* KYSn2O6 [P4/mmm]: GGA-PBE calculated direct gap E_g,dir 1.247 eV
* MoAs [P6_3/mmc]: GGA-PBEsol formation energy from the elements -0.27 eV atom⁻¹
* HfTiN2 [P-6m2]: MACE-MPA-0 (machine-learned potential) incompressibility 261 GPa
* ordered Ge0.2Si0.8C [Cm]: HSE06@PBE calculated bandgap 2.33 eV
* MoCrO5S [Pm], -0.5% biaxial strain in the (001) plane: LDA (remark: doubtful: it relaxed to a cell whose proportions differ from the given one's by over 8%) calculated direct gap E_g,dir 1.103 eV
* AlSc2YN4 [R3m]: GGA-PBE VRH shear modulus G 121.4 GPa, Hill-averaged Young's modulus 300.8 GPa, elastic stiffness c11 363.4 GPa, elastic stiffness c12 120.6 GPa, elastic stiffness c13 86.78 GPa
* spinel V3O4: LDA (remark: not the ground state) magnetization M 0.24 Bohr magnetons per atom
* Pt6GeSi2 [P31m], under biaxial strain of +2.25% in the (0001) plane: AM05 (remark: doubtful: the cell's symmetry or starting geometry may have kept it from a lower structure) mean density of states in a window of roughly ±0.2 eV centred on E_F 0.184 states/eV per atom
* Zr3Si3N8 [P-6], using the Ge3Si3N8 cell parameters: GGA-PBEsol average nearest-neighbour interatomic distance 1.778 Å, average Zr-site bond length (4 nearest neighbors) 2.025 Å
* ordered Ga0.5Al0.5P0.5As0.5 [P3m1], under biaxial strain of -0.5% in the (0001) plane: LDA hole effective mass (harmonic mean over directions) 0.209 mₑ, ΔE vs. the undeformed cell 0.658 meV atom⁻¹, average in-plane stress (tensile positive) -0.960 GPa
* zinc-blende GaAs [F-43m], -0.75% biaxial strain in the (110) plane: PBE0 calculated direct gap E_g,dir 1.525 eV [lab value: unstrained GaAs (cubic, F-43m): band gap 1.35 eV]
* Sn2Cu5Ag [Pm], under uniaxial strain of -0.75% in the [100] direction: LDA longest center-to-vertex distance in the Ag coordination polyhedron 2.896 Å, mean transverse strain ε_trans 0.295 %
* Ge4S2SeTe [Pm], +2% biaxial strain in the (001) plane: HSE06@PBE (remark: doubtful: the step to a band edge, which was taken from another method's bands, may not hold here) calculated bandgap 0.87 eV
* In3Ga2N5 [R-3m]: MACE-MPA-0 (machine-learned potential) lowest ω_opt(Γ) (< 0 if imaginary) -131.5 1/cm
* VTaC2 [P-6m2]: PET-OMat-S (machine-learned potential) VRH shear modulus G 75.89 GPa, Hill-averaged Young's modulus 205.3 GPa, elastic stiffness c11 313.5 GPa, elastic stiffness c12 265.6 GPa, elastic stiffness c13 87.64 GPa, elastic stiffness c33 583.0 GPa
* InTe [Fm-3m]: GGA-PBEsol (remark: without LO-TO splitting) highest optical phonon frequency at Γ 90 1/cm